First-principles data

Formula	Space group	System	Functional	Result
K2NiF4-type VSr$_2$O$_4$	-	-	optB86b-vdW	average DOS within approximately ±0.2 eV of the Fermi level 0.327 states/eV per atom; spin polarization P close to the Fermi level 82.68 %; largest single-site spin moment (m$_{max}$) 0.751 Bohr magnetons
triclinic Se$_5$S	No. 1	-	r2SCAN+D3(BJ)	average electron effective mass 0.27 m0
Tl2LiInCl6	P-3m1	-	GGA-PBE	computed minimum direct energy gap 3.560 eV
trigonal AlInScN$_3$	No. 156	-	GGA-PBEsol	computed minimum direct energy gap 2.208 eV
BiSb3Se6	-	sheet	HSE	computed minimum direct energy gap 1.857 eV
B2 FeCo	-	-	MACE-MPA-0 (machine-learned potential)	Hill-averaged shear modulus G$_H$ 111.7 GPa; aggregate Young's modulus Y (VRH) 285.1 GPa; elastic tensor component C$_{11}$ 311.9 GPa; elastic tensor component C$_{12}$ 162.3 GPa; elastic tensor component C$_{44}$ 146.2 GPa; ν$_H$ 0.276
EuGe2-type CaSi2	P-3m1	-	DFT-LDA	ρ$_{0λ}$ within the basal plane 24.17 10⁻¹⁶ Ω m²; ρλ product along [001] 43.38 10⁻¹⁶ Ω m²
monoclinic TiSnPb$_2$O$_6$	No. 14	+3% equibiaxial strain in (001), other strain components zero	GGA-PBEsol	average nearest-neighbour interatomic distance 2.147 Å; distance from lead to the closest atom in its first coordination shell 2.607 Å; maximum first-shell bond length around lead 2.902 Å
hexagonal ordered YIn$_{0.5}$Ga$_{0.5}$O$_3$	No. 187	-	MACE-MPA-0+D3(BJ) (machine-learned potential)	bulk modulus B$_0$ 161 GPa
tetragonal ordered Mg$_{0.5}$Cd$_{0.25}$Zn$_{0.25}$O	No. 123	biaxially strained by -2% in the (110) plane	GGA-PBE	atomic volume 11 Å³ per atom
lithium niobate-type zinc metagermanate	-	biaxially strained by +1% in the (0001) plane	PBE+D3	average electron effective mass 0.18 m0
orthorhombic NiTiGe	No. 62	-	GGA-PBEsol	atomic volume 14 Å³ per atom